Simulation summary

- bond-breaking step RuO₄* → RuO₃* + O* on hydrogen-precovered ruthenium (0001), 11.8 H nm⁻², slab area 1.02 × 10⁻¹⁴ cm² per cell: rev-vdW-DF2 (remark: this method missed its lab check on clean surfaces' barriers) transition-state level on the energy profile, with the gas-phase reactant as zero -3.18 eV